DFT results

crystal	symmetry	theory	shear modulus [GPa]	Young's modulus [GPa]
ordered W₀.₇₅Mo₀.₂₅	Fm3̄m, cubic	r²SCAN	149	386